First-principles data

crystal, method, lead of parallel spins with both orders on one structure [meV per magnetic atom], change of the lead of parallel spins for each 1% more volume [meV per magnetic atom], size of the moments with parallel spins over that in the opposed order, excess volume of parallel spins over the opposed order [%]
ThCr2Si2-type LaCo2P2, r²SCAN, 0.2, -0.12, 0.97, -0.04